PBEsol run on clean Si(111)-2×2 with adatoms, band of the rock of BH2 bonded to Si (one mode per cell) at the reacting site after the step BH3(g) → BH2* + H* (at an adatom and the nearest rest atom (bare Si and bare Si)), 1.5 nm² cell (remark: not checked against measurements; the product may have lower forms; rough, from few k-points) finished: infrared intensity (per cell, summed over both in-plane directions) = 89 km/mol